[PBE0-D3(BJ)//ωB97X-D3(BJ)] dissociative electron capture by gaseous PbBr₃ to give PbBr₂⁻ and atomic bromine (remark: not checked against measurements): E_th (thermochemical, 0 K) = -0.88 eV
[PBE0-D3(BJ)//ωB97X-D3(BJ)] gas-phase dissociative ionization e⁻ + HfCp2Me → HfCp2⁺ + CH3 + 2 e⁻ (remark: not checked against measurements): E_th (thermochemical, 0 K) = 8.41 eV